Computed values

Compound & Symmetry & System & Method & Calculated band gap [eV] & observed \\
\hline
Cs6 O1 Te2 & Fm3̄m, No. 225 & - & GW (G0W0 from HSE06) & 3.1 & - \\
zinc silicate-III & Pnma, No. 62 & under biaxial strain of -1% in the (010) plane & DD-PBE0 & 6.3 & unstrained Zn2SiO4 (willemite, R-3): band gap 5.4 eV \\
Ge1 Hf1 Mo1 & Pnma, No. 62 & under biaxial strain of +1.5% in the (100) plane & HSE06 & 0.0 & - \\
ZnAl2GeN4 & I-42m & - & HSE06 & 4.2 & - \\
O1 Pt2 S5 Si2 & Cm, No. 8 & - & HSE06 & 2.5 & - \\
ordered In₀.₂Al₀.₈Sb & I4̄, No. 82 & - & GW (G0W0 from r2SCAN) & 1.8 & - \\
As1 In3 P2 & Pmn2₁, No. 31 & - & HISS & 1.3 & - \\
Al1 In2 N4 Sc1 & R3m, No. 160 & +2% (0001) biaxial strain, out-of-plane dimension fixed & PBEsol & 1.4 & - \\
CuNi2Si & P4/mmm & - & r2SCAN-L & 0.0 & - \\
Ga2 Ni4 Sc1 Zr1 & P6̄m2, No. 187 & in the LaZrNi₄Ga₂ lattice & r2SCAN & 0.0 & - \\
Al3PAsSb & C222 & - & evGW0@r2SCAN & 1.6 & - \\
aluminum phosphide (AlP) & P4₂/mnm, No. 136 & under biaxial strain of +3% in the (100) plane & PBEsol+D3(BJ) & 1.3 & unstrained AlP (zincblende, F-43m): band gap 2.45 eV (298 K, indirect) \\
Ag1 Rh1 S2 & P3̄m1, No. 164 & - & HSE06 & 1.1 & - \\
Ca2 Pd1 & I4/mmm, No. 139 & - & HSE06 & 0.0 & - \\
ordered Mg₀.₅Hg₀.₅Te & Pmn2₁, No. 31 & at 1 gigapascals & HSE06 & 1.4 & - \\
Ca2LaCu & P4mm & - & r2SCAN & 0.0 & - \\